r²SCAN+SOC run on Heusler FeCo2In (space group Fm-3m) finished: density of states N(E) averaged over approximately EF ± 0.2 eV = 0.631 states/eV per atom, largest local spin magnetic moment μ_spin = 3.019 μB, maximum magnitude of the site-projected orbital moment = 0.051 μB
DFT-HSE06 run on Ta1 Zn3 (space group P-6m2) finished: calculated E_gap = 0.00 eV
DFT-r2SCAN run on In1 Ni2 Pd1 Sb1 (space group P3m1), +2% biaxial strain parallel to (0001) finished: density of states N(E) averaged over approximately EF ± 0.2 eV = 0.522 states/eV per atom, elastic strain energy = 11.32 meV/atom, mean in-plane stress σ∥ (positive = tensile) = 5.369 GPa
DFT-r2SCAN run on Ge2 S3 Se1 Sn2 (space group R-3m) finished: D_calc = 5.122 g cm⁻³, avg. NN distance rNN = 2.802 Å, unit cell dimension a = 3.987 Å, lattice constant c = 39.40 Å, average of the 6 shortest interatomic distances from the Ge site = 2.744 Å
DFT-r2SCAN run on rhombohedral perovskite LaCuO3, -1% biaxial strain parallel to (0001) finished: density of states N(E) averaged over approximately EF ± 0.2 eV = 0.242 states/eV per atom, elastic strain energy = 2.210 meV/atom, mean in-plane stress σ∥ (positive = tensile) = -2.881 GPa
DFT-PBEsol run on O4 Ti1 Zr1 (space group C2/m), uniaxial strain ∥ [001]: +1.5% finished: photon energy at which the absorption coefficient reaches 10 μm⁻¹ = 3.466 eV, optical reflectivity at a wavelength of 589 nm = 17.93 %, refractive index at a wavelength of 589 nm = 2.469, k at 589 nm = 0.000, refractive index at a wavelength of 193 nm = 1.977, k at 193 nm = 1.165 [measured: O4 Ti1 Zr1 (Pbcn): refractive index = 2.2 (film, at 500 nm)]
SevenNet-0 (machine-learned potential) run on Co2 Cu1 Sn1 (space group Fm-3m) finished: formation energy per atom = 0.05 eV atom⁻¹
DFT-r2SCAN run on Pd2Cu2Ag3 (space group Cm), +3% biaxial strain in the (010) plane finished: longest Cu–X distance (X = first-shell neighbor) = 3.078 Å, strain perpendicular to the (010) plane = -5.300 %
DFT-r2SCAN run on zinc blende boron nitride, +2.4% [110]/[001] shear strain finished: calculated E_gap = 4.90 eV [measured: unstrained BN (zincblende, F-43m): band gap = 6.4 eV (300 K)]
rev-vdW-DF2 run on As2 F2 O6 Zr1 (space group P-3m1), uniaxial strain ∥ [0001]: +2.4% finished: elastic strain energy = -0.217 meV/atom, tension-positive uniaxial stress = 0.219 GPa
r²SCAN+D3(BJ) run on Hf1 S4 Se6 Sn4 (space group P3m1) finished: calculated E_gap = 0.85 eV
DFT-r2SCAN run on Bi2 Ni1 Ru1 Ti2 (space group I-42d) finished: electron effective mass = 0.92 m_e
DFT-PBEsol run on Ni2Co5Cu (space group Cmmm) finished: density of states N(E) averaged over approximately EF ± 0.2 eV = 1.091 states/eV per atom, spin polarisation near the Fermi level = -70.98 %, largest local spin magnetic moment μ_spin = 1.633 μB, spin-orbit-induced magnetic anisotropy energy (positive for an easy axis) = 0.041 meV/atom, Ku = 0.626 MJ/m³, orbital moment of the most magnetic element = 0.076 μB
DFT-HSE06 run on Ac2 H4 Se1 (space group R-3m), lattice fixed to that of Ac2SH4 finished: avg. NN distance rNN = 2.531 Å, average of the 14 shortest interatomic distances from the Se site = 3.218 Å
PET-MAD-S 1.6 (machine-learned potential) run on Ni3Sn (space group P63/mmc), +2% uniaxial strain along [11-20] finished: elastic strain energy = 2.653 meV/atom, tension-positive uniaxial stress = 3.273 GPa
r²SCAN+rVV10+SOC run on Ge4 H8 N2 S2 (space group C2/c) finished: electron effective mass = 0.61 m_e
WC run on Fe1 Mn1 Ni9 Pt1 (space group P4mm) finished: calculated E_gap = 0.00 eV
vdW-DF-cx+SOC run on Al3 Co4 Nb2 (space group P-3m1) finished: density of states N(E) averaged over approximately EF ± 0.2 eV = 0.807 states/eV per atom, largest local spin magnetic moment μ_spin = 0.902 μB, maximum magnitude of the site-projected orbital moment = 0.033 μB
SevenNet-0 (machine-learned potential) run on Pd3Cu2In2 (space group R-3m), +0.5% biaxial strain in the (0001) plane finished: elastic strain energy = 0.574 meV/atom, mean in-plane stress σ∥ (positive = tensile) = 1.113 GPa
MACE-MPA-0 (machine-learned potential) run on CrMo3C2N2 (space group P3m1) finished: V/N = 9.7 Å^3/atom
DFT-r2SCAN run on Ga1 In5 P3 Sb3 (space group Pmm2) finished: D_calc = 5.224 g cm⁻³, avg. NN distance rNN = 2.630 Å, unit cell dimension a = 4.343 Å, b-axis lattice constant = 4.360 Å, lattice constant c = 18.50 Å, average of the 4 shortest interatomic distances from the P site = 2.580 Å
rev-vdW-DF2 run on Cl7 In1 Se1 (space group P1) (remark: doubtful) finished: electron effective mass = 3.73 m_e
DFT (LDA) run on Ga3 In5 Te8 (space group Pm), +0.5% biaxial strain parallel to (001) finished: V/N = 27.5 Å^3/atom
Stillinger-Weber (force field) run on Cd3 Hg1 S4 (space group R3m), +2% biaxial strain parallel to (11-20) finished: elastic strain energy = 7.844 meV/atom, mean in-plane stress σ∥ (positive = tensile) = 2.470 GPa
DFT-PBEsol run on Ba3 O6 Os1 Sb2 (space group P-3m1) finished: V/N = 16.7 Å^3/atom
r²SCAN+rVV10 run on As2 Cr1 Se6 (space group R3), +1.6% biaxial strain parallel to (0001) finished: net magnetic moment μ = 0.22 μ_B/atom
HSE06+D3(BJ) run on Mo2 S1 Te7 V2 (space group P3m1), uniaxial strain ∥ [0001]: +1% finished: calculated E_gap = 0.00 eV
BEEF-vdW run on O10 Rh1 Si4 (space group P4/ncc) finished: calculated E_gap = 0.81 eV
TPSS run on As2 Cd2 Sr1 (space group P-3m1), uniaxial strain ∥ [0001]: +0.8% finished: elastic strain energy = 0.319 meV/atom, tension-positive uniaxial stress = 0.535 GPa
r²SCAN+D3(BJ) run on Ta2ReTe3S3 (space group Cm) finished: density of states N(E) averaged over approximately EF ± 0.2 eV = 0.290 states/eV per atom
DFT-r2SCAN run on Al2 As4 B4 P1 Sb1 (space group Cm) (remark: doubtful) finished: electron effective mass = 0.32 m_e
PET-OMAD-S (machine-learned potential) run on Cu2 Hg1 S2 Se1 Si1 Te1 (space group P1), -4.5% biaxial strain parallel to (001) finished: V/N = 20.8 Å^3/atom